Computed values

1. ZrCu4Al8 (I4/mmm): rVV10 elastic stiffness constant C33 198.8 GPa, elastic stiffness constant C44 47.62 GPa, isotropic Poisson ratio (VRH) 0.284, polycrystalline longitudinal sound velocity 6.216 km/s, vt (polycrystal) 3.416 km/s, θD from elastic constants 460.9 K